Calculated properties

| compound | system | functional | remark | Ir 4f7/2 core-level binding energy (CLBE, Fermi-level reference, aligned to one measured peak) [eV] | Ir 4f7/2 binding energy shift relative to the substrate peak [eV] | Ir 4f7/2 initial-state shift vs. the substrate line [eV] | relaxation contribution to the Ir 4f7/2 chemical shift with respect to the substrate peak [eV] |
|---|---|---|---|---|---|---|---|
| O-covered Ir(111) (0.25 ML, fcc sites, 2×2) | surface Ir atom (bonded to H, O and 9 Ir; 1.2 Å below the adsorbate-free surface's top heavy atom; one of 2 alike) beside reacted SiH3(NMe2) (split into C2H7NSi (on Ir and O), H (on Ir) and OH (with O from the slab, with no bond to the surface)), coverage 0.98 per nm² | r2SCAN ΔSCF on r2SCAN+rVV10 geometries | its lab check passed, but had no case like this; other products may be lower | 60.67 | -0.14 | -0.16 | 0.02 |